[RPBE on rescaled r2SCAN geometries] AlNi [Pm-3m, cubic], Arᵢ defect, under 1 bar of Ar, if no compound forms (remark: not checked against measurements; the small cell strains the interstitial, raising its energy): log10 of the argon solubility (atoms per host atom) at 100 °C = -159.1, log10 of the argon solubility (atoms per host atom) at 400 °C = -91.0, log10 of the argon solubility (atoms per host atom) at 800 °C = -59.4
[harmonic transition-state theory on optB88-vdW//rev-vdW-DF2] the reaction H2* → 2 H* on Ir(111) precovered with 2.5 (MeCp) per nm², 1.61 nm² cell (remark: the same calculation in rev-vdW-DF2 missed its lab check on clean surfaces' barriers; the saddle is mainly another motion than the bond's breaking): log10 kf(200 °C) in s⁻¹ = 6.4, log10 kf(300 °C) in s⁻¹ = 7.2, log10 kf(400 °C) in s⁻¹ = 7.7, log10 of the reverse rate constant in s⁻¹ at 300 °C, per site at unit coverages = 4.3, decadic logarithm of the reactive sticking coefficient at 300 °C in the absence of blocking by the layer = -4.4
[DFT (PBEsol)] t-phase Hf₀.₅Zr₀.₅O₂ (space group P42/nmc) with 6.25 cation% Ge, clamped to the polar phase's (001) plane at +2% biaxial strain, in its own lowest orientation, one quasi-random Hf15Zr15Ge2O64 cell (remark: the same calculation in r2SCAN+rVV10 missed its lab check; the tetragonal cell is distorted, and is tetragonal only on average): mean static dielectric constant at fixed strain = 21.9, strain-clamped static relative permittivity normal to the film, fourfold axis perpendicular to the film normal = 24.9, smallest principal value of εr^S (static) = 17.9, second-largest principal static permittivity at constant strain = 22.9, highest principal component of the static clamped-strain permittivity = 25.1
[hybrid DFT (HSE06)] oxygen vacancy (V_O) close to the interface between amorphous HfO₂ and amorphous InGa₃Zn₂O₈, 6.3 Å into the amorphous InGa3Zn2O8 from interface 1, total charge 0, reaction: the O vacancy + H2 → 2 H on its cations (remark: one path at one site in one model; an end point may not be fully relaxed; not checked against measurements): reverse activation energy = 1.29 eV